First-principles data

reaction Si2Cl6* → 2 SiCl3* on Si-terminated IrSi(011) (axes b < a < c) precovered with 3.8 PF3 per nm², periodic surface cell of 1.57 square nanometres / harmonic transition-state theory on RPBE//rev-vdW-DF2 (remark: only an estimate, as no saddle converged; may be too fast, as any rise to the separated fragments isn't counted) / log10 γ (reaction probability per gas-phase collision with the surface, no blocking by the layer, 300 °C): -49.5
wurtzite InN, P(N), neutral charge state / HSE06 (partly with r2SCAN force constants) + T-matrix (remark: not checked against measurements) / ν_res, lowest resonant scattering frequency of phonons, sharp or broad, from phase shifts: 2.4 THz
bare Pd(111) slab, surface Pd atom (bonded to 9 Pd, and to Mg of the adsorbate; level with the adsorbate-free surface's top heavy atom; one of 3 alike) beside reacted MgCp2 (split into C5H5Mg (on Pd) and C5H5 (on Pd)), coverage 0.95 × 10¹⁴ cm⁻² / r2SCAN on r2SCAN+rVV10 geometries (remark: other products may be lower) / Bader atomic charge q(Pd) in the electronic ground state: -0.29 e / QTAIM charge of Pd in the presence of the core hole, including the hole's charge: -0.06 e / range of initial-state Pd 3d5/2 core-level shifts among like atoms (max − min): 0.09 eV
a shorted capacitor of wurtzite Al0.67Sc0.33N (0001) between Ti-ended TiN(111) electrodes, 8 cation planes thick, ordered alloy with zigzag chains of the rarer cation, rock-salt TiN strained to fit the film, single domain, with Mg in place of all the outermost cations at its top interface, polarized away from the top interface, at the interface that the polarization points away from / r2SCAN+rVV10 (remark: not checked against measurements; the electrode is strained by up to 5.6%) / film–electrode spacing, measured from the outermost cations to the first electrode plane: 2.56 angstrom / rumpling of the electrode's first atomic plane: 0.03 angstrom / Q_Bader/A of the electrode's nearer half: 9.53 e/nm² / average net Bader charge of the outermost N in the film: -2.03 e / furthest extent of the film's nitrogen beyond its last cation layer towards the electrode: 1.21 angstrom
the gas-phase dissociation GaMePh → GaPh + CH3 / CCSD(T)//ωB97X-D3(BJ) (remark: not checked against measurements) / bond strength (BDE, 0 K): 1.38 eV
diamond-cubic Ge (space group Fd-3m), Mn on Ge's site, at the measured lattice, charge -1, spin 2, about Cs symmetry, nucleus: Ge with 4 Ge at 2.42 to 2.46 Å, 4.06 Å from the atom with the most spin, mean of 2 alike / DD-PBE0 on HSE06 geometries / spin density integrated over the atom's Voronoi cell: 0.017 electrons
amorphous In-Ga-O with In:Ga = 1:2, O atom (bonded to 1 In and 2 Ga; 3.49 Å from the defect) at an O vacancy holding one H (charge -1; as H on metal; the missing O was bonded to 3 Ga; nearest metals Ga at 1.6 Å, In at 2.2 Å, Ga at 2.3 Å, Ga at 2.9 Å and Ga at 3.4 Å) / DFT (r2SCAN) (remark: not checked against measurements; a learned potential made the glass; metals trap two of the electrons, and in HSE06 such forms are almost never as stable as charge +1; without the cell's charged background, about 0.2 eV higher per unit of positive charge; with the core hole its sign may differ) / initial-state O 1s binding energy relative to the average for oxygen in the defect-free film: 0.06 eV / defect-induced initial-state shift in the O 1s binding energy of the same atom: 0.04 eV
TiCp2 adsorbed on Si-terminated C49-TiSi2(021) (axes a < c < b) / rev-vdW-DF2 (remark: the surface itself rearranges) / nearest-neighbour Ti_ads–Si_surf distance: 2.56 angstrom / nearest-neighbour C_ads–Ti_surf distance: 2.66 angstrom / nearest-neighbour H_ads–Ti_surf distance: 2.08 angstrom / r_max(Ti–C), adsorbate-internal bonds: 2.40 angstrom / longest intra-adsorbate C-C bond length: 1.43 angstrom
the reaction HCOOH* → COOH* + H* on Ir(111) precovered with 7.8 Cl per nm², 1.03 nm² cell / harmonic transition-state theory on optB88-vdW//rev-vdW-DF2 (remark: the same calculation in rev-vdW-DF2 missed its lab check on clean surfaces' barriers; the layer rearranges into a higher form than its reference, and a lower one may exist; the search may have missed a lower arrangement of the layer) / lg(k_fwd/s⁻¹) at 200 °C: 4.5 / lg(k_fwd/s⁻¹) at 300 °C: 5.5 / lg(k_fwd/s⁻¹) at 400 °C: 6.2 / log10 of the reverse rate coefficient in s⁻¹ per surface site at 300 °C, for unit coverages of the reacting species: 5.0 / log10 γ (reaction probability per gas-phase collision with the surface, no blocking by the layer, 300 °C): -7.2
Sn substituting for Al at the Σ5 (310)[001] symmetric tilt grain boundary in θ-CuAl2, segregant areal density 2.2 nm^-2 / PBEsol + Landauer transport (remark: the same calculation in r2SCAN missed its lab check on pure metals' clean boundaries; may include another fault beside the boundary; may not be converged) / increase in resistance-area product over the clean boundary: 0.057 fΩ m² / Sharvin-corrected specific resistance: 0.504 fΩ m² / mean reflection coefficient for electrons: 32.5 % / G/A (Landauer): 0.6453 ×10¹⁵ S/m²
cubic BN (space group F-43m), Mn(B), charge +2, spin 1, about Td symmetry, nucleus: Mn with 4 N at 1.73 Å, part of the defect and with the most spin / PBEsol on HSE06 geometries (remark: not checked against measurements) / manganese-55 quadrupolar coupling constant: 0.00 MHz
MgZnO2(Pmc21):Ge_Zn 6.25%, 1.3×10²¹ cm⁻³, ordered (non-random) alloy, ordered array of neutral dopants, undoped-host r2SCAN cell, site point group Cs, SOC off / DFT (r2SCAN) (remark: not checked against measurements; another form is close in energy, and other methods may prefer it; one dopant per cell can't show mixed charge states) / number of free carriers per dopant atom in the host bands: 0.00